DFT results

Calculations on Ca2Zn3InGa4 (P-4m2) with DFT-r2SCAN yield a L* (CIELAB colour) of 79, an a* value of 2, a colour coordinate b* of -2 and a C*ab of 3.
With DFT-r2SCAN, we obtain for Ta3Nb4Au2 (C2/m) a L* (CIELAB colour) of 82, an a* value of 0.00, a colour coordinate b* of 4 and a C*ab of 4.
Calculations on In7Bi (I4/mmm) with DFT-r2SCAN yield a L* (CIELAB colour) of 94, an a* value of 0.00, a colour coordinate b* of 0.00 and a C*ab of 0.00.
Calculations on LuNiP (P63/mmc) with DFT-r2SCAN yield a L* (CIELAB colour) of 74, an a* value of 0.00, a colour coordinate b* of 20 and a C*ab of 20.
With DFT-r2SCAN, we obtain for CoPdCu (P4/nmm) a L* (CIELAB colour) of 84, an a* value of 1, a colour coordinate b* of 6 and a C*ab of 6.
With r²SCAN+rVV10, we obtain for Y8Sb3Te4S (R-3m) a L* (CIELAB colour) of 60, an a* value of -3, a colour coordinate b* of -3 and a C*ab of 4.
Calculations on La6RuIr2Au (R3) with DFT-r2SCAN yield a L* (CIELAB colour) of 75, an a* value of -2, a colour coordinate b* of 0.00 and a C*ab of 2.
Calculations on Y4PdAl3 (P4/mmm) with DFT-r2SCAN yield a L* (CIELAB colour) of 81, an a* value of 1, a colour coordinate b* of 4 and a C*ab of 4.
With DFT-r2SCAN, we obtain for MnRhGe (P-62m) a L* (CIELAB colour) of 74, an a* value of 1, a colour coordinate b* of -3 and a C*ab of 3.
With DFT-r2SCAN, we obtain for Mg8In3 (C2/m) a L* (CIELAB colour) of 94, an a* value of 0.00, a colour coordinate b* of -1 and a C*ab of 1.
With DFT-r2SCAN, we obtain for PdIn8Sn2 (C2/m) a L* (CIELAB colour) of 92, an a* value of 0.00, a colour coordinate b* of 0.00 and a C*ab of 0.00.
Calculations on Rh2Be7 (Cmcm) with DFT-r2SCAN yield a L* (CIELAB colour) of 81, an a* value of 0.00, a colour coordinate b* of 10 and a C*ab of 10.